Within LDA, the (100) NaRbSe surface (space group P4/nmm, tetragonal) (12.0 Å thick layer) (remark: doubtful: it includes the strain energy of another functional's geometry) is found to have a surface energy σ of 0.5 J/m².